{"compound": "Mo₅Ge₃C", "space_group": "P6₃/mcm, hexagonal", "method": "r2SCAN", "unit-cell parameter a [Å]": 7.416, "c [Å]": 5.301}
{"compound": "Hg₂SiTe₄", "space_group": "I4̄2m, tetragonal", "method": "r2SCAN", "unit-cell parameter a [Å]": 6.513, "c [Å]": 11.44}
{"compound": "Hf3CuZn8", "space_group": "Cm", "method": "r2SCAN", "unit-cell parameter a [Å]": 8.833, "unit-cell parameter b [Å]": 5.100, "c [Å]": 8.749}
{"compound": "Hf₂Au₃", "space_group": "P4/nmm, tetragonal", "method": "r2SCAN", "unit-cell parameter a [Å]": 3.526, "c [Å]": 15.05, "volumetric mass density [g/cc]": 16.82, "average nearest-neighbor distance ⟨d_NN⟩ [Å]": 2.874, "smallest interatomic separation [Å]": 2.869}
{"compound": "Ta₄CuGa", "space_group": "I422, tetragonal", "system": "Co_{Cu}, 1 in 4", "method": "r2SCAN", "unit-cell parameter a [Å]": 6.250, "c [Å]": 4.999, "avg. dopant–NN distance (10 neighbors) [Å]": 2.603, "relative change in mean atomic volume [%]": -0.360}
{"compound": "Ti₂PBi", "space_group": "P6₃/mmc, hexagonal", "method": "r2SCAN", "unit-cell parameter a [Å]": 3.674, "c [Å]": 12.87}
{"compound": "BaBi₂F₁₂", "space_group": "P1̄, triclinic", "system": "O_{F} (site 4 of 6), 1 in 24", "method": "r2SCAN+D3(BJ)", "unit-cell parameter a [Å]": 4.990, "unit-cell parameter b [Å]": 4.991, "c [Å]": 9.059, "average distance from the dopant site to its nearest neighbor [Å]": 2.063, "relative change in mean atomic volume [%]": -0.210}
{"compound": "ZrPtGe", "space_group": "P6₃mc, hexagonal", "system": "Ga_{Ge}, 1 in 12", "method": "r2SCAN", "unit-cell parameter a [Å]": 4.292, "c [Å]": 6.758, "avg. dopant–NN distance (10 neighbors) [Å]": 2.833, "relative change in mean atomic volume [%]": -0.057}
{"compound": "WAl3", "space_group": "Pmm2", "method": "r2SCAN", "unit-cell parameter a [Å]": 2.759, "unit-cell parameter b [Å]": 4.577, "c [Å]": 4.808}
{"compound": "Mg₂Ag₃In", "space_group": "Cmmm, orthorhombic", "system": "Ga_{In}, 16.7% Ga", "method": "r2SCAN", "unit-cell parameter a [Å]": 4.672, "unit-cell parameter b [Å]": 14.03, "c [Å]": 6.719, "avg. dopant–NN distance (14 neighbors) [Å]": 3.053, "relative change in mean atomic volume [%]": -0.984}
{"compound": "ordered LaAs₀.₅Sb₀.₅", "space_group": "R3̄m, rhombohedral", "system": "Sn_{Sb}, 1 in 7", "method": "r2SCAN", "unit-cell parameter a [Å]": 4.491, "c [Å]": 22.26, "avg. dopant–NN distance (6 neighbors) [Å]": 3.270, "relative change in mean atomic volume [%]": -0.017}
{"compound": "Ti₅B₆", "space_group": "Cmmm, orthorhombic", "system": "Nb_{Ti} (site 3 of 3), 1 in 20", "method": "r2SCAN", "unit-cell parameter a [Å]": 3.041, "unit-cell parameter b [Å]": 22.25, "c [Å]": 3.266, "avg. dopant–NN distance (7 neighbors) [Å]": 2.397, "relative change in mean atomic volume [%]": 0.398}